Simulation summary

CoNi (P6̄m2) | r2SCAN | computed band gap 0.00 eV